{"formula": "clean monoclinic ZrO2(-111) surface", "case": "surface O atom (bonded to 3 Zr, and to Hf of the adsorbate; 0.3 Å below the adsorbate-free surface's top heavy atom) beside intact adsorbed HfCp(NMe2)3, surface concentration Γ = 0.75 nm⁻²", "xc": "r2SCAN+rVV10", "length of the shortest oxygen–zirconium bond [Å]": 2.25, "longest O–Zr bond length [Å]": 2.32, "surface–adsorbate O–Hf bond length [Å]": 2.40}